| Formula | Case | Theory | Remark | ΔE_rxn (vs. free molecule + empty glass, negative = favourable) [eV] |
|---|---|---|---|---|
| borosilicate glass with a 4:15 molar ratio of boron to silicon (model composition Si₃₀B₈O₇₂) | reaction B-O + NH3 → B-NH2 + H-O of one molecule with one B-O bond, lowest found in a search over such bonds | PBE0-D3(BJ) on r2SCAN+rVV10 geometries | the same calculation in r2SCAN+rVV10 missed its lab check on reaction energies; the glass is a bond-switching model | -0.66 |
| amorphous SiO₂ (low density) | reaction Si-O + HF → Si-F + H-O of one molecule with one Si-O bond, at one 1.63 Å bond picked for a low product, with the attacked Si bonded to 4 O, and the leaving O to 2 Si at an angle of 160° to the bond | rev-vdW-DF2 on r2SCAN+rVV10 geometries | the same calculation in r2SCAN+rVV10 missed its lab check on reaction energies; the glass is a bond-switching model | -0.69 |